Simulation summary

* PbBi2O4 [P1]: hybrid DFT (HSE06) HSE06 band gap of the free-standing monolayer 2.67 eV